Within r2SCAN+SOC, a Ru substitutional on Ge (RuGe) in MgGeO₃ ilmenite (25% Ru) is found to have a computed energy gap between occupied and unoccupied states of 0.330 eV. Within GGA-PBEsol, a neutral Ir antisite on the Fe site (IrFe) (next to 4 Fe and 4 Ir) in Ti-Fe-Ir compound TiFe₂Ir [F4̄3m] (32-atom cell) is found to have a D(E) averaged from about 0.4 eV below to about 0.4 eV above E_F of 0.639 states/eV per atom, a spin polarization near the Fermi level of -18.45 %, a total spin moment per cell of 37.14 μB and a largest local magnetic moment (spin contribution) of 2.889 μB. K3NaNb4O12 [Im-3m] was studied in r²SCAN (remark: doubtful), where its electron band mass equals 0.41 m_0. an ordered Cs₀.₅Rb₀.₅InO(010) slab [Cm] (5.3 Å film) was studied in r2SCAN+D3(BJ)-ATM (remark: doubtful: the cells may differ in a second way, such as a distortion that only some of them made, so their differences needn't come from the stated change), where its conduction band minimum below the vacuum level equals 2.09 eV. An Y substitutional on Ca (YCa) in Ca-Pd-Zn compound Ca₂PdZn₇ [C222] (1 in 6) was studied in SOGGA (remark: doubtful), where its D(E) averaged from about 0.4 eV below to about 0.4 eV above E_F equals 0.419 states/eV per atom. Within LAK, a Ta substitutional on Ti (TaTi) in SnB₂TiO₆ [R3̄] (1 in 4) is found to have a computed energy gap between occupied and unoccupied states of 0.044 eV. Within r2SCAN+rVV10, a two-dimensional structure of AlCl₃ (aluminum chloride) [R3̄] (1 layer) is found to have a conduction band minimum below the vacuum level of 1.99 eV. Within HSE, a BaBiS₂F(101) slab [P4/nmm] (11.8 Å film) is found to have a surface formation energy of 0.44 J m-2. ordered Sn₀.₅Ge₀.₅Te₀.₅S₁.₅ [P1] was studied in HSE, where its cell volume per atom equals 30.2 A^3/atom. Within GGA-PBEsol, Pd₈Te (palladium telluride) [I4/mmm] is found to have a wavenumber of the lowest-lying optical phonon at the Brillouin zone centre (negative if imaginary) of 78.93 cm⁻¹. A Sb substitutional on Ge (SbGe) (site 2 of 3) in SnGe₃Si₁₀ [R3m] (1 in 9) was studied in optB88-vdW, where its D(E) averaged from about 0.4 eV below to about 0.4 eV above E_F equals 0.166 states/eV per atom. An Al substitutional on Cu (AlCu) in L12 Au₃Cu (1 in 8) was studied in SCAN+rVV10 (remark: doubtful: it includes the strain energy of another functional's geometry), where its ΔE_sub equals -1.07 eV. Within HSE03, a Pb substitutional on Sn (PbSn) in Sr-Ir-Zn-Sn compound SrIrZnSn [R3m] (1 in 8) is found to have a D(E) averaged from about 0.4 eV below to about 0.4 eV above E_F of 0.369 states/eV per atom. The (100) face of RbKMgH₄ (rubidium potassium magnesium hydride) [I4mm] (10.1 Å film) was studied in r2SCAN+rVV10, where its surface formation energy equals 0.44 J m-2. A neutral Ta vacancy defect (VTa) in NaBa₃Ta₂O₉ (sodium barium tantalum oxide) [P3̄m1] (45-atom cell, from the pure elements) was studied in SevenNet-l3i5 (machine-learned potential), where its energy of formation equals 14.90 eV. Within r²SCAN, Cs₂KInF₄ (cesium potassium indium fluoride) [Cm] is found to have a crystal density of 4.133 g/cc, a mean nearest-neighbour distance of 2.538 Å, a lattice parameter a of 8.141 Å, a unit cell dimension b of 8.570 Å, a unit-cell edge length c of 5.710 Å and a β angle of the conventional unit cell of 90.17 degrees. Ti3MoC3 [Cmcm] was studied in GGA-PBEsol, where its formation energy equals -0.74 eV atom⁻¹. Within r²SCAN, a neutral B vacancy defect (VB) in YPd₃AuB (yttrium palladium gold boride) [P3̄1m] (36-atom cell) is found to have an average outward relaxation of the first-neighbor shell around the defect of -0.016 Å and a maximum atomic displacement in the host lattice of 0.125 Å. Within AM05, a Ga substitutional on In (GaIn) in Pd-Au-In compound Pd₂Au₃In [Fddd] (25% Ga) is found to have a D(E) averaged from about 0.4 eV below to about 0.4 eV above E_F of 0.361 states/eV per atom. Within r²SCAN, the Hf-Co-Ga compound HfCo₆Ga₅ [Cmmm] is found to have a lattice parameter a of 4.113 Å, a unit cell dimension b of 12.33 Å, a unit-cell edge length c of 5.810 Å, a crystal density of 9.929 g/cc, a mean nearest-neighbour distance of 2.474 Å and a separation of the closest pair of atoms of 2.451 Å. A Cu substitutional on Pt (CuPt) (next to 6 S) in a sheet of Pt₃SeS₅ (1 in 9) was studied in vdW-DF2, where its computed widest band gap in the vicinity of the Fermi level equals 0.840 eV and its computed energy gap between occupied and unoccupied states equals 0.000 eV. Within HSE, the (100) face of Sr-La-Co compound SrLaCo [Cmcm] (3.9 Å film) is found to have a computed bandgap energy of 0.00 eV. Within HSE12s, a (110)-oriented slab of Ta-Ag compound Ta₃Ag₂ (about 7 Å thick) is found to have a computed bandgap energy of 0.00 eV. Within r2SCAN+D3(BJ), the (010) face of CaZrO₃ (calcium zirconium oxide) [Cmcm] (15.5 Å film) is found to have a surface formation energy of 1.98 J m-2.